DFT results

Formula, Symmetry, Case, Functional, Remark, Result
nickel (Ni), -, "Ni-vacancy-assisted migration of Ni-site Ag, path: the lowest for long-range travel", RPBE, this method missed its lab check, "lowest principal value of the elastic dipole difference, saddle point minus orientation-averaged ground state (positive = expansive) -1.9 eV; intermediate principal value of the saddle-point elastic dipole tensor relative to the orientation-averaged ground state (positive = expansive) 0.7 eV; maximum eigenvalue of the elastic dipole difference P_saddle − ⟨Pgs⟩, with ⟨ ⟩ the average over orientations (positive = expansive) 7.5 eV"
alpha-quartz SiO2, P3221, "B on Si's site next to interstitial Na, charge +1, spin 1/2, about C1 symmetry", DD-PBE0 on HSE06 geometries, not fully relaxed, total spin-up minus spin-down population of the B atoms 0.00 electrons; total spin-up minus spin-down population of the Na atoms 0.00 electrons; total spin-up minus spin-down population of the O atoms 1.01 electrons; total spin-up minus spin-down population of the Si atoms -0.01 electrons
bare monoclinic HfO2(-111), -, "surface O atom (bonded to 2 Hf, and to Zr of the adsorbate; 0.1 Å above the adsorbate-free surface's top heavy atom) beside intact adsorbed ZrCp(NMe2)3, coverage 0.76 per nm²", PBEsol ΔSCF on r2SCAN+rVV10 geometries, "its lab check passed, but had no case like this", BE(O 1s) relative to E_vac of the surface prior to adsorption (single-line experimental calibration) 534.93 eV; binding energy offset of the oxygen 1s photoemission peak from the substrate's own peak -0.72 eV
"ring opening of Si(OH)₂O(SiH₂O)₂, a cluster model of strained SiO₂, by H₂F₃⁻ in aqueous solution at the Si–O bond of Si(OH)₂-O", -, "extra explicit waters: 3, etchant: 1 M, mechanism: associative", ωB97M-V/C-PCM//B3LYP-D4, this method missed its lab check, "reactant-complex free energy at 25 °C, referenced to the free reactants 12.5 kJ/mol; Gibbs free energy difference ΔG at 25 °C of transition state 1 (Si-F formation accompanied by H transfer) with respect to the sum of the isolated reactants 61.7 kJ/mol; free energy ΔG of the reaction intermediate referenced to infinitely separated reactants (adduct, 25 °C) 32.2 kJ/mol; relative Gibbs energy of TS2 (Si-O cleavage and H transfer, 25 °C, separated reactants = 0) 41.7 kJ/mol; Gibbs free energy change from the separated reactants to the product complex at 25 °C 6.4 kJ/mol"
amorphous In-Zn oxide (In:Zn = 1:2), -, "O atom (neighbours Zn at 1.96 Å (which has 4 O), Zn at 1.97 Å (4 O), Zn at 2.07 Å (4 O), In at 2.21 Å (6 O)), defect-free, quenched sample 5, 1 eV broadening, energy scale calibrated to ZnO's measured peak", r2SCAN with a full core hole, such values missed their lab check; a learned potential made the glass, "E_onset (O K-edge, σ = 0.25 Mb) 532.04 eV; spectral centroid Ec of the oxygen K-edge absorption in the range 528 to 548 eV 538.37 eV; photon energy of the 1st of 3 absorption maxima at the oxygen K edge 534.0 eV; energy of the 2nd of 3 maxima in the oxygen K-edge X-ray absorption spectrum 536.9 eV; photon energy at the 3rd of 3 O K-edge absorption maxima 547.2 eV"
one excess Fe atom in hydrogenated a-SiCN at 39 at.% H, -, averaged over the lowest-energy site in each cell, r2SCAN+rVV10 on r2SCAN geometries, not checked against measurements; the glass is a bond-switching model, (+/2+) charge transition level above the VBM 0.78 eV; (0/+) charge transition level above the VBM 1.27 eV; (−/0) charge transition level above the VBM 2.57 eV
Ge–O scission by HF₂⁻(aq) in the Ge(OH)₃-OSiH₃ cluster representing the oxide of SiGe, -, "extra explicit waters: 6, etchant: 1 M, mechanism: associative", B3LYP-D4/C-PCM, this method missed its lab check, free energy difference at 25 °C between the two points that fix the ωB97M-V barrier (upper minus lower) 30.1 kJ/mol
trinickel aluminide (Ni₃Al), "Pm-3m, no. 221", "L1₂ structure, shear on (111) along [11-2], all other stresses relaxed", PBEsol, this method missed its lab check; in PBEsol an instability sets in before the peak, ideal shear strength (first maximum of the true stress) 4.24 GPa; theoretical shear strength normalised by the shear modulus 0.064